* α-Al2O3(0001) (hydroxylated, bridging OH: 15.3 nm⁻²), band of the bend of OH bonded to Hf (one mode per cell) at the reacting site after the step O-H* + O-Hf(OH)3* → (O)2Hf(OH)2* + H2O (earlier: HfCl4 binds at O-H and loses Cl as HCl, then H2O replaces the grafted group's Cl with OH, releasing HCl (three times)), cell area 1.4 nm²: rev-vdW-DF2 (remark: such values missed their lab check in r2SCAN+rVV10; the product may have lower forms) ν̃_harm 454 cm^-1
* CH3C(CH2)OH(a) → CH3C(CH)OH(a) + H(a) on RuAl(110)-Al/Ru: optB88-vdW//rev-vdW-DF2 (remark: the same calculation in rev-vdW-DF2 missed its lab check) ETS − EIS, with the adsorbed reactant as initial state 0.20 eV, saddle-point energy with respect to the gaseous reactant -1.11 eV